## SiOₓ glass (x = 1.75, simulated as Si40O70), reaction Si-Si + HBr → Si-Br + H-Si of one molecule with one Si-Si bond, single reaction site chosen for low E_TS, 2.32 Å bond, first shell of attacked Si: 3 O and 1 Si, of leaving Si: 3 O and 1 Si, θ at the leaving atom = 104°, 114° and 115° relative to the bond
transition-state theory on r²SCAN+rVV10 results
remark: not checked against measurements; the glass is a bond-switching model; other bonds change too; may be several orders of magnitude too high; no tunnelling or back reaction
log10 of the rate constant in s⁻¹ (once the molecule is beside the bond, 25 °C): -7.5
log10 of the rate per bond in s⁻¹ (in equilibrium with the gas at 1 bar, 25 °C): -8.1